## the reaction CH3CH(CH3)OH* → CH3C(CH3)OH* + H* on Ru(0001) precovered with 9.8 CO per nm², 1.02 nm² cell
harmonic transition-state theory on rev-vdW-DF2 results
remark: this method missed its lab check on clean surfaces' barriers; the barrier may be too high, as the path starts above the reactants' lowest state; the barrier may be too low, as DFT didn't follow the whole path; any barrier to entering the layer is left out; may be too fast, as any rise to the separated fragments isn't counted
log10 of the reaction probability per collision from the gas (300 °C, if the layer doesn't block it): -4.9

## reaction MoH2Cp2* → MoHCp2* + H* on Mo(321) precovered with 10.8 H per nm², lateral cell area: 1.67 nm²
harmonic transition-state theory on RPBE//rev-vdW-DF2 results
remark: may be too fast, as any rise to the separated fragments isn't counted
log10 of the reaction probability per collision from the gas (300 °C, if the layer doesn't block it): -2.5